First-principles data

Q: What does ωB97M-V//ωB97X-D3(BJ) give for the gas-phase ion-pair formation e⁻ + SbCl2(OiPr) → SbCl2⁻ + OiPr⁺ (rearranged) + e⁻ (remark: not checked against measurements; a ground state's spin is unsure)?
A: The thermodynamic threshold (T = 0 K) is 6.84 eV.

Task: estimate the B2GP-PLYP-D3(BJ)//ωB97X-D3(BJ) result for the gas-phase dissociative electron attachment e⁻ + Co(EtCp)(OH) → Co(OH) + EtCp⁻ (remark: not checked against measurements).
Answer: thermodynamic threshold (T = 0 K) 1.93 eV

Task: estimate the ωB97M-V//ωB97X-D3(BJ) result for the gas-phase dissociative ionization e⁻ + Co(CO)(NO)(NMe3) → Co(NO)(NMe3) + CO⁺ + 2 e⁻ (remark: not checked against measurements; spin-contaminated).
Answer: thermodynamic threshold (T = 0 K) 15.37 eV

Task: estimate the r²SCAN-D4//ωB97X-D3(BJ) result for the gas-phase dissociative electron attachment e⁻ + SbH2(OSiMe3) → SbH2⁻ + OSiMe3 (remark: not checked against measurements).
Answer: thermodynamic threshold (T = 0 K) 1.92 eV